Calculated properties

Crystal  Symmetry  Method  Result
orthorhombic Zn$_2$SrO$_3$  Pmn2$_1$  r2SCAN meta-GGA  crystallographic density D$_x$ 5.35 g/cm3; decomposition energy (negative if stable) 77 meV atom⁻¹; cohesive energy per atom 4.23 eV/atom
orthorhombic SbAsSe$_3$  Pnma  HSE06+D3  formation energy -0.2 eV/atom
tetragonal CaRbAs  P4/nmm  r2SCAN's bands fitted to HSE06's (with spin-orbit coupling)  band gap used in the calculation (HSE06 with spin-orbit coupling) 2.09 eV
(100)-oriented monoclinic SbPO$_4$ surface  P2$_1$/c  r2SCAN+rVV10  surface energy 0.3 J/m2